At the ωB97M-V//ωB97X-D3(BJ) level, gaseous CoCp(CO)(N2) (name: carbonyl(cyclopentadienyl)(dinitrogen)cobalt) (remark: a ground state's spin is unsure) shows an energy change of the cation on relaxation from the neutral geometry of -0.35 eV.
At the transition-state theory on ωB97M-V//r²SCAN+rVV10 level, the reaction Si-H* + GeH4 → Si-GeH3* + H2 on H-terminated Si(110) (one H per top-layer Si atom) (1.25 nm² cell, gas at 10 Pa) (remark: r2SCAN+rVV10 missed its lab check on sticking probabilities) shows an Arrhenius Ea of the reaction from the adsorbed state at 250 °C of 2.76 eV, a log10(k/s⁻¹) from the adsorbed state at 250 °C of -14.8 and a base-10 logarithm of the reactive sticking coefficient, 250 °C of -27.6.
According to rev-vdW-DF2, RuCp2 adsorbed on bare Ni(111) (coverage 1.20 per nm², intact) (remark: the same calculation in r2SCAN+rVV10 missed its lab check; at best metastable, as a reacted form is lower in r2SCAN+rVV10) has an adsorption energy (negative if bound) of -0.68 eV.
According to DFT-r2SCAN, N_O in amorphous In-Ga-Zn-O (In:Ga:Zn = 5:1:6) (remark: a learned potential made the glass; not checked against measurements, and a related check on crystals missed; a single hole may be bound too weakly) has a standard deviation of the (+1/0) charge transition level over sites of 0.43 eV, a standard deviation of the (0/-1) charge transition level over sites of 0.31 eV, a standard deviation over sites of the (+1/0) transition level above the valence band maximum of 0.43 eV and a standard deviation over sites of the (0/-1) transition level above the valence band maximum of 0.32 eV.
At the DFT-r2SCAN level, the C_i-B_C associate in 4H-SiC (4H polytype, charge -1, Cs symmetry, local vibrational mode: the 2nd highest of 3 found about its light atoms) shows a fraction of the mode's kinetic energy localized on the defect's C atom of 0.72, a fraction of the mode's kinetic energy on a Si atom 1.78 Å from the defect's C atom (larger fraction of 2 such atoms) of 0.07, a fraction of the mode's kinetic energy on a Si atom 1.78 Å from the defect's C atom (smaller fraction of 2 such atoms) of 0.06, a fractional contribution to the mode kinetic energy from a C atom in the neighbourhood of the defect of 0.06 and an angle between the c axis and the displacement of the defect C atom of 89 °.
According to r²SCAN-D4//ωB97X-D3(BJ), the gas-phase reaction HfCpCl3 + Si(OSiH3)3 → HfCpCl2 + SiCl(OSiH3)3 (second reactant: a molecular model of an E′ centre, which is a threefold Si with an unpaired electron; surface modeled: silica) (remark: not checked against measurements; strong spin-orbit coupling is left out) has a ΔH_rxn at 298 K of -3.5 kJ/mol.
According to r²SCAN ΔSCF on r²SCAN+rVV10 geometries, a Ti atom (bonded to 4 O) of gaseous tetraethoxotitanium (Ti(OEt)4) (isolated molecule) (remark: its calibration, in a metal, may not carry over; less sure for a transition metal in a compound) has a Ti 2p3/2 core ionization energy (vacuum-level reference, calibrated using one measured peak) of 462.45 eV.
According to DFT-r2SCAN, a Zn atom (bonded to 4 O at 1.92 to 2.09 Å) in a-InGaZnO (In:Ga:Zn = 3:1:2) (defect-free, quenched sample 5) (remark: such values missed their lab check; a learned potential made the glass) has a zinc-67 quadrupolar coupling C_Q of -22.1 MHz and a η (EFG) of 0.34.
At the DFT (LDA) level, the polar Pca2₁ phase of HfO2 with 3.12 cat.% Al and 3.12 cat.% Ta (stress-free, one quasi-random Hf30AlTaO64 cell, uniform polarization reversal through the tetragonal structure) (remark: not checked against measurements; the tetragonal structure is distorted) shows a polarization reversal barrier of 68.9 meV per formula unit, an energy of the polarization-reversed state with respect to the starting state, for a fixed dopant arrangement of -0.2 meV per formula unit and a spontaneous polarisation along c, taken as half the switched charge of 55.1 μC/cm2.
At the transition-state theory on r²SCAN+rVV10 level, bis(ethylcyclopentadienyl)ruthenium adsorbed on a full inhibitor layer of 1,3-dimethylimidazol-2-ylidene (bound by IMe → C5H7N2* + ½ H2; 3.8 per nm²), less one molecule per cell, on pristine Ru(0001) (1.57 nm² cell, gas at 10 Pa) (remark: not checked against measurements; with estimated vibrations) shows a log10(equilibrium coverage) of the molecularly adsorbed species at 250 °C, as a fraction of sites and with reactions neglected of -5.4.
At the DFT-PBEsol level, randomly located nitrogen vacancy defects (V_N) in TaN (P-6m2) (2.9 per 100 lattice sites, or 6% of the N sites) shows an atomic RMSD from ideal lattice sites of 0.01 Å and a largest principal strain against the perfect crystal at equal volume (in any cell, uncertain by up to 2 points) of 0.1 %.
According to ωB97M-V//r²SCAN+rVV10, HfI4 on α-cristobalite SiO2(101) with 4.9 single silanols per nm² (coverage 0.61 per nm², intact) (remark: the same calculation in r2SCAN+rVV10 missed its lab check) has an adsorption energy (negative if bound) of -1.17 eV.